formula	symmetry	case	functional	remark	largest ratio of power factor to scattering time at 300 K with a thermopower of at least 100 μV/K in magnitude [×10¹⁰ W/(m K² s)]
Cu2InAlTe4	I-4	electrons	r2SCAN+SOC	The undoped crystal's own electrons and holes change the coefficient by 10 μV/K or more up to 10¹⁸ per cm³ at 900 K, and the second set's often at heavier doping and lower temperature too. Those values hang on the gap, and on giving electrons and holes the same relaxation time. r2SCAN usually makes a gap too narrow. HSE06 gives these bands a gap of 1.34 eV	6.2